Computed values

formula & symmetry & method & result \\
\hline
L12 NbZn3 & Pm-3m & r2SCAN meta-GGA & Vzz at the Nb nucleus 0.00 ×10²¹ V/m²; Vzz at the Zn nucleus 6.82 ×10²¹ V/m²; (Vxx − Vyy)/Vzz at the Zn site 0.00; magnitude of the Zn quadrupole coupling constant 20.1 MHz; highest NQR transition frequency for Zn 6.04 MHz \\
Mg2TiCo5B2 & No. 127 & r2SCAN meta-GGA & Vzz at the Mg nucleus 0.40 ×10²¹ V/m²; (Vxx − Vyy)/Vzz at the Mg site 0.47; magnitude of the Mg quadrupole coupling constant 1.94 MHz; highest NQR transition frequency for Mg 0.561 MHz; Vzz at the Ti nucleus -2.01 ×10²¹ V/m²; (Vxx − Vyy)/Vzz at the Ti site 0.00 \\
EuMg2Al2N4 & No. 8 & r2SCAN meta-GGA & Vzz at the Eu nucleus -3.69 ×10²¹ V/m²; (Vxx − Vyy)/Vzz at the Eu site 0.88; magnitude of the Eu quadrupole coupling constant 80.6 MHz; highest NQR transition frequency for Eu 21.7 MHz \\
AgMgInF6 & No. 102 & r2SCAN meta-GGA & Vzz at the In nucleus 2.22 ×10²¹ V/m²; (Vxx − Vyy)/Vzz at the In site 0.24; magnitude of the In quadrupole coupling constant 41.4 MHz; highest NQR transition frequency for In 6.87 MHz \\
FeAlTeO6 & No. 163 & r2SCAN+U & Vzz at the Fe nucleus -0.90 ×10²¹ V/m²; (Vxx − Vyy)/Vzz at the Fe site 0.00; Vzz at the Al nucleus 0.58 ×10²¹ V/m²; (Vxx − Vyy)/Vzz at the Al site 0.00; magnitude of the Al quadrupole coupling constant 2.07 MHz; highest NQR transition frequency for Al 0.622 MHz \\
ThBeSn & No. 194 & r2SCAN meta-GGA & Vzz at the Th nucleus 7.75 ×10²¹ V/m²; (Vxx − Vyy)/Vzz at the Th site 0.00; magnitude of the Th quadrupole coupling constant 583 MHz; highest NQR transition frequency for Th 175 MHz; Vzz at the Be nucleus -0.10 ×10²¹ V/m²; (Vxx − Vyy)/Vzz at the Be site 0.00 \\
Mg3Rh2Cu & No. 123 & r2SCAN meta-GGA & Vzz at the Rh nucleus 0.87 ×10²¹ V/m²; (Vxx − Vyy)/Vzz at the Rh site 0.00; Vzz at the Cu nucleus -4.11 ×10²¹ V/m²; (Vxx − Vyy)/Vzz at the Cu site 0.00; magnitude of the Cu quadrupole coupling constant 21.8 MHz; highest NQR transition frequency for Cu 10.9 MHz \\
CdZnSeS & P3m1 & r2SCAN meta-GGA & Vzz at the Cd nucleus 0.56 ×10²¹ V/m²; (Vxx − Vyy)/Vzz at the Cd site 0.00; Vzz at the Zn nucleus -1.33 ×10²¹ V/m²; (Vxx − Vyy)/Vzz at the Zn site 0.00; magnitude of the Zn quadrupole coupling constant 3.92 MHz; highest NQR transition frequency for Zn 1.17 MHz \\